Calculated properties

K<sub>2</sub>SnMg<sub>2</sub>Te<sub>4</sub> (C2/m, No. 12) was studied in GGA-PBEsol, where its electron effective mass m* equals 0.44 m0.
Within r²SCAN, Li2BiSbO4 (P2/m) is found to have an electron effective mass m* of 0.41 m0.
ZrAl7 (Fm-3m) was studied in GAM (remark: doubtful), where its electronic density of states near the Fermi level (within about 0.2 eV) equals 0.542 states/eV per atom.
Cs<sub>2</sub>PdF<sub>6</sub> (Fm-3m, No. 225) was studied in HSE06@PBE, where its calculated band gap equals 4.48 eV.